Computed values

## 4H-SiC (P63mc), Y on Si's site, 4H polytype, quasi-cubic (k) Si site, charge -1, no free-carrier scattering, averaged over directions
PBEsol (partly with r2SCAN force constants) + T-matrix and Boltzmann transport results
remark: the same calculation in r2SCAN missed its lab check on dopants that give free carriers; the defect's scattering is probably a little low; from a small supercell, whose images affect the defect strongly
threshold defect concentration (10% decrease in lattice thermal conductivity κ_lat, 300 K): 1e+18 per cm³
threshold defect concentration (50% decrease in lattice thermal conductivity κ_lat, 300 K): 3.7e+19 per cm³

## bare (110) face of molybdenum, MoCl5 adsorbed on a full inhibitor layer of isopropanol (bound by iPrOH → C3H7O* + ½ H2; 3.9 per nm²), less one molecule per cell,, supercell area of 1.54 nm²
transition-state theory on r2SCAN+rVV10 results
remark: not checked against measurements; the inhibitors move aside, over an unknown barrier; with estimated vibrations
Arrhenius activation energy of molecular desorption at 400 °C: 5.32 eV
log10(A_des / s⁻¹) for molecular desorption at 400 °C: 18.1
decadic logarithm of the molecular desorption rate constant in s⁻¹ at 250 °C: -33.3
decadic logarithm of the molecular desorption rate constant in s⁻¹ at 400 °C: -21.8
decadic logarithm of the molecular desorption rate constant in s⁻¹ at 550 °C: -14.6

## monoclinic hafnia (P21/c), monoclinic baddeleyite, a < b < c, β = 100°, under negative hydrostatic pressure
r2SCAN meta-GGA results
minimum Christoffel stiffness over all directions and polarisations (3% mean linear strain): -1.1 GPa

## the reaction Ta(CH3)3Cl* + AlH(CH3)2Cl* → Ta(CH3)4Cl* + AlH(CH3)Cl* on Al-terminated Al3Ta(110)
r2SCAN+rVV10//rev-vdW-DF2 results
remark: the same calculation in rev-vdW-DF2 missed its lab check; close to its periodic image, so may depend on the cell's size
activation energy relative to the separately adsorbed reactants: 2.03 eV

## otherwise H-covered Ge(110), loss peak (mostly the Ge-H stretch of GeH bonded to three Ge; the higher in wavenumber of 2 such) in the infrared difference spectrum (after less before, reacting groups only, field normal to the surface, 20 cm-1 line width) of the step H2S(g) → SH* + H* (at two bonded surface atoms (bare Ge and bare Ge)), 1.4 nm² cell
r2SCAN+rVV10 results
remark: the product may have lower forms
ω_harm: 2041 1/cm

## reaction TiH(N(CH3)2)2Cl* + H* → Ti(N(CH3)2)2Cl* + H2* on Al-terminated γ-TiAl(110)
harmonic transition-state theory on r2SCAN+rVV10//rev-vdW-DF2 results
remark: the same calculation in rev-vdW-DF2 missed its lab check on barriers; the saddle is only one stage's, and another may be higher; DFT didn't follow the whole path; the slab's lower magnetic state isn't used
log10 of the site-normalized forward rate constant in s⁻¹ at unit coverages, 200 °C: -3.0
log10 of the site-normalized forward rate constant in s⁻¹ at unit coverages, 300 °C: -0.3
log10 of the site-normalized forward rate constant in s⁻¹ at unit coverages, 400 °C: 1.5
log10 of the reverse rate coefficient in s⁻¹ per surface site at 300 °C, for unit coverages of the reacting species: 5.8

## amorphous In-Ga-Zn oxide (In:Ga:Zn = 2:1:3), Ga atom (bonded to 4 O; to 5 O without the defect; 2.57 Å from the defect) at an O vacancy (charge +2; the missing O was bonded to 1 In, 1 Ga and 2 Zn; nearest metals Zn at 2.1 Å, Zn at 2.1 Å, In at 2.4 Å, Ga at 2.6 Å and In at 3.0 Å)
r2SCAN meta-GGA results
remark: not checked against measurements; a learned potential made the glass; without the cell's charged background, about 0.2 eV higher per unit of positive charge; with the core hole its sign may differ
initial-state Ga 1s binding energy relative to the average for gallium in the defect-free film: -0.09 eV
initial-state Ga 1s core-level binding energy shift relative to the same atom in the defect-free structure: -0.14 eV

## (10-14) facet of CoCl2, reaction Co* + 2 Cl* + DME(g) → Co vacancy + CoCl2(DME)(g) (DME = 1,2-dimethoxyethane) at a top Co atom (originally bonded to 5 Cl), cell area 1.49 nm²
RPBE//r2SCAN+rVV10 results
remark: not checked against measurements
overall reaction energy per atom removed: 0.22 eV